Calculated properties

r²SCAN+U run on Np2O5 in P2/c finished: per-atom electron population of the occupied Np(6d) states = 1.5, occupied Np 6d band centre relative to the VBM = -4.02 eV, per-atom electron population of the occupied Np(5f) states = 3.7, occupied Np 5f band centre relative to the VBM = -1.57 eV, per-atom electron population of the occupied O(2p) states = 4.5, occupied O 2p band centre relative to the VBM = -3.26 eV
r²SCAN+U run on monoclinic NiMoO4·H2O in C2/c, No. 15 finished: Curie–Weiss temperature = -45 K
DFT-r2SCAN run on La2ScAlO6 in P21/c finished: energy offset between the first and second valence bands = 0.01 eV
DFT-r2SCAN run on orthorhombic HfBa2OS3 in Immm, No. 71 finished: closest Hf–O contact distance = 2.07 Å, closest Hf–S contact distance = 2.52 Å, closest Ba–S contact distance = 3.15 Å
DFT-r2SCAN run on cubic Ba4LiSb3O12 in Im-3m, No. 229 finished: electron density-of-states effective mass = 0.39 m0, effective density of states at the conduction band edge at room temperature = 6.1e+18 cm⁻³, gap to the next-higher conduction band = 3.06 eV, effective mass (holes) = 2.4 m0, valence-band density-of-states effective mass = 6.1 m0, 300 K effective density of valence-band states NV = 3.8e+20 cm⁻³
r²SCAN shifted to the HSE06 gap run on LiBSe2 in I-42d finished: direct-transition absorption onset at α = 1 × 10⁴ cm⁻¹ = 4.16 eV, calculated absorption onset relative to the band gap = 1.33 eV, direct-transition absorption onset at α = 10 × 10⁴ cm⁻¹ = 4.56 eV, direct-transition absorption coefficient α(589 nm) = 0.00 per μm, ideal solar cell efficiency for a 0.5 μm thick absorber with direct absorption only = 0.1 %
DFT-r2SCAN run on tetragonal Al4AgSr2Ge3 in P-4m2, No. 115 finished: ħω_p (intraband, unscreened) = 4.08 eV, minimum principal-axis bare plasma energy ħω_p,min = 1.34 eV, lowest plasmon excitation energy = 13.35 eV, solar absorptance at zero transmittance = 40 %, daylight transmittance of a 10 nm film = 23 %, energy width ΔE of the hyperbolic window = 0.66 eV
r²SCAN+rVV10 run on monoclinic silver cyanate in P21/m, No. 11 finished: K/μ = 3.30, longitudinal speed of sound = 2.83 km s⁻¹, vt = 1.32 km s⁻¹, Debye-averaged speed of sound = 1.48 km s⁻¹, θ_Debye = 183 K, minimum phonon thermal conductivity = 0.52 W/(m K)